Calculated properties

Compound  Space group  Case  Method  Remark  Surface energy [J/m2]
(101̄0) hexagonal Au₇Cu₂ surface  P6̄2m, hexagonal  film thickness 20.0 Å  r²SCAN  -  1.1
MgZnSe2  Pmn21  (100) surface, 4.1 Å film  vdW-DF-cx  -  0.5
(100) tetragonal AsLaZr surface  P4/nmm, tetragonal  film thickness 10.4 Å  PET-MAD-S 1.6 (machine-learned potential)  -  1.4
(112̄0) hexagonal RbScTe₂ surface  P6₃/mmc, hexagonal  film thickness 10.6 Å  HSE06  -  0.4
(001) orthorhombic Rh₆Ti₅V surface  Immm, orthorhombic  film thickness 12.1 Å  HSE06  doubtful: it includes the strain energy of another functional's geometry  2.3
(010) orthorhombic Fe₆Ni₅Pd surface  Cmmm, orthorhombic  film thickness 15.9 Å  HSE06  doubtful: it includes the strain energy of another functional's geometry  2.0
(001) tetragonal Pd₄Ti₄Zn surface  I4/mmm, tetragonal  film thickness 7.6 Å  MS0  doubtful: it includes the strain energy of another functional's geometry  1.9
(100) tetragonal InLa₂Zn₂ surface  P4/mbm, tetragonal  film thickness 14.4 Å  r2SCAN+SOC  -  1.0
(001) cubic F₆MoNa surface  Fm3̄m, cubic  film thickness 8.4 Å  r²SCAN  -  0.0
(001) orthorhombic CoLa₃ surface  Pnma, orthorhombic  film thickness 16.2 Å  HSE06  doubtful: it includes the strain energy of another functional's geometry  0.9
(001) monoclinic BiO₄Sc surface  P2/c, monoclinic  film thickness 5.3 Å  HSE06  -  1.2
(100) orthorhombic BaO₅RhSr₂ surface  Immm, orthorhombic  film thickness 5.7 Å  SevenNet-0 (machine-learned potential)  -  0.9
(101̄0) hexagonal As₂GaY₆ surface  P6̄2m, hexagonal  film thickness 13.6 Å  PET-MAD-S 1.6 (machine-learned potential)  -  0.8
(110) tetragonal CrO₄Pd surface  I4₁md, tetragonal  film thickness 8.9 Å  GGA-PBEsol  -  0.6
Ba2ZnAl  R3m  (11-20) surface, 6.7 Å film  PET-MAD-S 1.6 (machine-learned potential)  -  0.5
(100) orthorhombic AgCu₆ surface  Immm, orthorhombic  film thickness 5.3 Å  r²SCAN  -  1.6
(110) orthorhombic AgCu₅ surface  Amm2, orthorhombic  film thickness 5.5 Å  AM05  doubtful: it includes the strain energy of another functional's geometry  1.9
(010) monoclinic O₄WY surface  C2/c, monoclinic  film thickness 10.9 Å  GGA-PBEsol  -  0.8
(110) tetragonal Al₄IrNiRu₄ surface  P4mm, tetragonal  film thickness 6.2 Å  GGA-PBEsol  -  2.5
(001) tetragonal La₄OZn₂ surface  I4/mmm, tetragonal  film thickness 14.6 Å  GGA-PBEsol  -  0.7
(100) monoclinic Ca₂CuF₈ surface  C2/m, monoclinic  film thickness 13.3 Å  r²SCAN  -  0.6
(100) tetragonal MoSn₅ surface  I4/mcm, tetragonal  film thickness 3.6 Å  HSE06  doubtful: it includes the strain energy of another functional's geometry  0.9
(001) tetragonal MoNb₂ surface  I4/mmm, tetragonal  film thickness 14.6 Å  LDA  doubtful: it includes the strain energy of another functional's geometry  3.0
(0001) rhombohedral Co₃Fe₂ surface  R3̄m, rhombohedral  film thickness 8.1 Å  r²SCAN  -  3.0